Crystal  Space group  Case  Theory  Remark  Result
Si7C3  I-4m2, no. 119  point defect V_Si⁰ (site 3 of 4), supercell size: 50 atoms, chemical potential limit: C-rich  r2SCAN  -  defect formation energy -2.96 eV
Sc6ZrS8  Fm-3m, no. 225  point defect Zr_Sc⁰, simulation box of 30 atoms  r2SCAN  -  density of states within about 0.4 eV of the Fermi energy 0.488 states/eV per atom
ordered MoS1.5Se0.5  Pmc21, no. 26  point defect Se_S⁰ (site 2 of 3), 24-site supercell, all Δμ = 0 relative to the elemental phases  LDA  -  defect formation energy 0.66 eV
Sr2Cu3O5  Cmmm, no. 65  point defect Li_Cu (site 1 of 2), substituted fraction x = 1/12  HSE06  -  substitutional energy -2.19 eV
TaAu2Cu  P4mm, no. 99  -  HSE06  -  density of states within about 0.2 eV of the Fermi energy 0.528 states/eV per atom; average Fermi velocity 5.964 10⁵ m/s
IrPt2  P-3m1  (10-10) surface, 16.7 Å film  HSE06  -  density of states within about 0.2 eV of the Fermi energy 0.927 states/eV per atom
ordered Sn0.6Si0.2Ge0.2  Imma, no. 74  -  PBEsol  -  ΔHf 0.10 eV atom⁻¹
MgV5Ru6  -  (001) film, ≈13-Å-thick layer, film plane {110} in the underlying cubic frame, outermost Ru exchanged for Os  vdW-DF3-opt1  -  calculated band-gap energy 0.00 eV
Ag2BiSbSe4 (110)  Imma, no. 74  t_film = 14.3 Å  r²SCAN+SOC  doubtful: it includes the strain energy of another functional's geometry  surface energy σ 0.26 J/m2
Sn2Ge3Si7  Pm  Ga substituting for Ge (site 2 of 3), 1 in 6  PBEsol  -  calculated energy of the lowest unoccupied state relative to the highest occupied state 0.000 eV
BaPd5  P6/mmm, no. 191  point defect Cs_Ba, substituted fraction x = 1/6  optB88-vdW  -  density of states within about 0.4 eV of the Fermi energy 0.921 states/eV per atom
PdNi4S8 (001)  F-43m, no. 216  t_film = 14.2 Å  r2SCAN  -  ⟨dNN⟩ 2.238 Å; film thickness t from the outermost nuclear positions 12.00 Å; closest atom–atom distance 2.195 Å
GaAl3P2As2  P-4m2, no. 115  point defect Ge_Al (next to 4 As), substituted fraction x = 1/12  PBEsol  -  substitutional energy 1.57 eV
ordered Hf0.5Ti0.5N  R-3m, no. 166  point defect O_N, substituted fraction x = 1/14  HSE06  -  substitutional energy -1.35 eV
ordered PbS0.5Te0.5  P-1, no. 2  point defect V_Pb⁰ (next to 3 S and 3 Te), 32-site supercell, all Δμ = 0 relative to the elemental phases  PBEsol  doubtful  defect formation energy 1.80 eV
ZrNb2Mo2 (001)  Cmcm, no. 63  t_film = 4.7 Å  HSE06  doubtful: it includes the strain energy of another functional's geometry  surface energy σ 2.34 J/m2
Mn2Ge  -  (10-10) film, about 14 Å thick, with nickel in place of the outermost manganese  HSE06  -  density of states within about 0.2 eV of the Fermi energy 0.313 states/eV per atom; spin polarisation in the vicinity of the Fermi level -9.65 %; highest spin magnetic moment among all atomic sites 3.986 μB
Co3PdNi6  P21/m, no. 11  -  r2SCAN  without LO-TO splitting  maximum zone-center phonon frequency (no LO-TO splitting) 288 1/cm
Mg2Cd3S3Se2 (11-20)  R3m, no. 160  t_film = 6.2 Å  r2SCAN  -  ionisation energy 6.02 eV
Cu12Ga3Ge  Fmm2  -  r2SCAN  -  ΔHf -0.08 eV atom⁻¹
Cs8Ag3AuBi4  C2/m, no. 12  -  PBE0  -  calculated band-gap energy 1.93 eV
PtTe2  P63mc, no. 186  sheet, thickness of 3 layers  r²SCAN+D3(BJ)  -  density of states within about 0.2 eV of the Fermi energy 0.235 states/eV per atom
MgCd3Cu6Si2  P3m1, no. 156  -  PBEsol  -  V/N 14.1 A^3/atom
Ca2NiCu  R3m  (11-20) surface, 6.1 Å film  mBEEF  -  density of states within about 0.2 eV of the Fermi energy 0.700 states/eV per atom
lacunar spinel Nb4GaS8  -  point defect V_Nb⁰, 26-site supercell, all Δμ = 0 relative to the elemental phases  r2SCAN  doubtful: it includes the strain energy of another functional's geometry  defect formation energy 3.70 eV
InGaPSb (100)  Pmm2, no. 25  t_film = 14.7 Å  SOGGA  -  calculated band-gap energy 0.15 eV
MgTeO4  P2/c, no. 13  -  HSE06  -  calculated band-gap energy 3.76 eV
MgBi2F12  P-1  Cl substituting for F (site 4 of 6), 1 in 24  evGW@r²SCAN  -  calculated energy of the lowest unoccupied state relative to the highest occupied state 6.178 eV
Ba2MgAsSb (100)  Cmc21, no. 36  t_film = 9.5 Å  HSE06  -  calculated band-gap energy 1.22 eV
Pt7Sn3 (100)  C2/m, no. 12  t_film = 15.2 Å  HSE06  -  WF 4.49 eV
CsGaBiH  P3m1  (11-20) surface, 13.6 Å film  AM05  -  CBM depth below vacuum 2.17 eV
Sc4CNSe2  P2/m, no. 10  point defect Ta_Sc (next to 2 C and 1 N), substituted fraction x = 1/16  r2SCAN  -  unit-cell edge length a 5.976 Å; b-axis lattice constant 3.452 Å; c lattice constant 6.404 Å; ⟨dNN⟩ (dopant site, 3-fold coordination) 2.195 Å; ΔV_atom/V_atom -0.786 %